With r²SCAN, we obtain for ZrAgAu₆ [C2/m] an elastic constant C11 of 197 GPa, an elastic constant C12 of 137 GPa, an elastic constant C13 of 106 GPa, an elastic constant C22 of 175 GPa, an elastic constant C23 of 124 GPa and an elastic constant C33 of 206 GPa.
With r²SCAN, we obtain for Ag₅Si₂S₇ [Cc] an elastic constant C11 of 81.8 GPa, an elastic constant C12 of 45.7 GPa, an elastic constant C13 of 54.6 GPa, an elastic constant C22 of 57.6 GPa, an elastic constant C23 of 43.0 GPa and an elastic constant C33 of 80.5 GPa.
Calculations on MgRu2As2 [I4/mmm] with r²SCAN yield an elastic constant C11 of 220 GPa, an elastic constant C12 of 131 GPa, an elastic constant C13 of 84.3 GPa, an elastic constant C33 of 202 GPa, an elastic constant C44 of 16.8 GPa and an elastic constant C66 of 94.9 GPa.
With r²SCAN+rVV10, we obtain for RuMo₂Te₄ [P1] an elastic constant C11 of 118 GPa, an elastic constant C12 of 11.6 GPa, an elastic constant C13 of 9.7 GPa, an elastic constant C22 of 116 GPa, an elastic constant C23 of 9.6 GPa and an elastic constant C33 of 117 GPa.
With r²SCAN, we obtain for Ti₂Pd₂Zn₃ [C2/m] an elastic constant C44 of 34.1 GPa, an elastic constant C55 of 41.2 GPa, an elastic constant C66 of 65.4 GPa, an elastic constant C15 of -12.0 GPa, an elastic constant C25 of 23.4 GPa and an elastic constant C35 of 8.2 GPa.
Calculations on MgHf₂S₄ [C2/m] with r²SCAN yield an elastic constant C44 of 57.4 GPa, an elastic constant C55 of 52.5 GPa, an elastic constant C66 of 32.1 GPa, an elastic constant C15 of -3.4 GPa, an elastic constant C25 of 2.4 GPa and an elastic constant C35 of -6.8 GPa.
With r²SCAN, we obtain for Sc2ZrZn9 [R-3m] an elastic constant C11 of 162 GPa, an elastic constant C12 of 71.1 GPa, an elastic constant C13 of 64.0 GPa, an elastic constant C33 of 187 GPa, an elastic constant C44 of 64.9 GPa and an elastic constant C14 of 3.0 GPa.
Calculations on Sr4RhCuZn2 [P-6m2] with r²SCAN+rVV10 yield an elastic constant C11 of 56.6 GPa, an elastic constant C12 of 30.0 GPa, an elastic constant C13 of 11.7 GPa, an elastic constant C33 of 33.8 GPa and an elastic constant C44 of 5.3 GPa.
With r²SCAN, we obtain for La₂Pd₄InSi₃ [P4̄m2] an elastic constant C11 of 175 GPa, an elastic constant C12 of 75.3 GPa, an elastic constant C13 of 107 GPa, an elastic constant C33 of 158 GPa, an elastic constant C44 of 53.7 GPa and an elastic constant C66 of 32.2 GPa.
With r²SCAN, we obtain for Zn₄B₆O₁₂Se [I4̄3m] an elastic constant C11 of 293 GPa, an elastic constant C12 of 140 GPa and an elastic constant C44 of 98.5 GPa.
Calculations on Li₂CoGeS₄ [Pc] with r²SCAN yield an elastic constant C46 of -0.9 GPa.
With r²SCAN, we obtain for Ta₂Rh₄Zn₃ [C2/m] an elastic constant C11 of 321 GPa, an elastic constant C12 of 209 GPa, an elastic constant C13 of 143 GPa, an elastic constant C22 of 259 GPa, an elastic constant C23 of 157 GPa and an elastic constant C33 of 308 GPa.
Calculations on Y₆GaTe₃Se₂ [C2/m] with r²SCAN+rVV10 yield an elastic constant C44 of 58.4 GPa, an elastic constant C55 of 58.3 GPa, an elastic constant C66 of 43.2 GPa, an elastic constant C15 of -21.8 GPa, an elastic constant C25 of 21.7 GPa and an elastic constant C35 of 0.1 GPa.
Calculations on YbNiIn₂ [Cmcm] with r²SCAN yield an elastic constant C44 of 38.2 GPa, an elastic constant C55 of 66.1 GPa and an elastic constant C66 of 32.8 GPa.
With r²SCAN+U, we obtain for MnTi₂O₄ [I4₁/a] an elastic constant C11 of 271 GPa, an elastic constant C12 of 104 GPa, an elastic constant C13 of 128 GPa, an elastic constant C33 of 209 GPa, an elastic constant C44 of 43.6 GPa and an elastic constant C66 of 40.1 GPa.
With r²SCAN, we obtain for SmRuGe [P4/nmm] an elastic constant C11 of 187 GPa, an elastic constant C12 of 65.1 GPa, an elastic constant C13 of 61.0 GPa, an elastic constant C33 of 132 GPa, an elastic constant C44 of 32.9 GPa and an elastic constant C66 of 96.2 GPa.
With r²SCAN, we obtain for Ta₂Pd [P4/nmm] an elastic constant C11 of 277 GPa, an elastic constant C12 of 190 GPa, an elastic constant C13 of 173 GPa, an elastic constant C33 of 269 GPa, an elastic constant C44 of 90.1 GPa and an elastic constant C66 of 103 GPa.
With r²SCAN, we obtain for ScCu₅Al₇ [Imm2] an elastic constant C11 of 224 GPa, an elastic constant C12 of 74.0 GPa, an elastic constant C13 of 57.4 GPa, an elastic constant C22 of 235 GPa, an elastic constant C23 of 64.3 GPa and an elastic constant C33 of 259 GPa.
Calculations on SmCrB4 [Pbam] with r²SCAN yield an elastic constant C44 of 209 GPa, an elastic constant C55 of 207 GPa and an elastic constant C66 of 212 GPa.
With r²SCAN, we obtain for Sc₅Pd₉Si₇ [P6̄] an elastic constant C11 of 238 GPa, an elastic constant C12 of 109 GPa, an elastic constant C13 of 113 GPa, an elastic constant C33 of 209 GPa and an elastic constant C44 of 82.4 GPa.
Calculations on Cu₆InGa [Pmm2] with r²SCAN yield an elastic constant C11 of 234 GPa, an elastic constant C12 of 100 GPa, an elastic constant C13 of 97.7 GPa, an elastic constant C22 of 160 GPa, an elastic constant C23 of 135 GPa and an elastic constant C33 of 169 GPa.
With r²SCAN, we obtain for Sc₈Ag₂Zn [C2/m] an elastic constant C46 of -1.1 GPa.
With r²SCAN, we obtain for Ca₂Ir₂GaSi [P4mm] an elastic constant C11 of 195 GPa, an elastic constant C12 of 57.7 GPa, an elastic constant C13 of 39.8 GPa, an elastic constant C33 of 85.7 GPa, an elastic constant C44 of 40.4 GPa and an elastic constant C66 of 87.1 GPa.
Calculations on PtAuTeO₆ [C2/c] with r²SCAN yield an elastic constant C46 of 6.3 GPa.
Calculations on Al₇Se₁₀ [R32] with r²SCAN+rVV10 yield an elastic constant C11 of 50.1 GPa, an elastic constant C12 of 12.0 GPa, an elastic constant C13 of 13.8 GPa, an elastic constant C33 of 72.2 GPa, an elastic constant C44 of 20.3 GPa and an elastic constant C14 of -2.0 GPa.
With r²SCAN, we obtain for Na₂Ca₄ZrNbSi₄O₁₇F [P2₁] an elastic constant C44 of 66.5 GPa, an elastic constant C55 of 69.8 GPa, an elastic constant C66 of 47.5 GPa, an elastic constant C15 of -7.1 GPa, an elastic constant C25 of 2.9 GPa and an elastic constant C35 of -6.0 GPa.
Calculations on Sc₄SeS₂ [R3̄m] with r²SCAN yield an elastic constant C11 of 161 GPa, an elastic constant C12 of 35.8 GPa, an elastic constant C13 of 58.8 GPa, an elastic constant C33 of 150 GPa, an elastic constant C44 of 46.7 GPa and an elastic constant C14 of 25.0 GPa.
Calculations on Mg₂AuAs [Amm2] with r²SCAN yield an elastic constant C11 of 128 GPa, an elastic constant C12 of 45.3 GPa, an elastic constant C13 of 64.0 GPa, an elastic constant C22 of 95.1 GPa, an elastic constant C23 of 53.0 GPa and an elastic constant C33 of 135 GPa.
Calculations on RhIr₂Te₆ [C2/m] with r²SCAN yield an elastic constant C46 of 3.2 GPa.
With r²SCAN, we obtain for CaLaPd₂Al₄ [Amm2] an elastic constant C44 of 20.0 GPa, an elastic constant C55 of 33.1 GPa and an elastic constant C66 of 67.1 GPa.
With r²SCAN+rVV10, we obtain for CuGaI₄ [I4̄] an elastic constant C16 of -0.3 GPa.
Calculations on V₁₀Si₆P [P3̄1m] with r²SCAN yield an elastic constant C11 of 398 GPa, an elastic constant C12 of 121 GPa, an elastic constant C13 of 95.1 GPa, an elastic constant C33 of 379 GPa, an elastic constant C44 of 124 GPa and an elastic constant C15 of 14.1 GPa.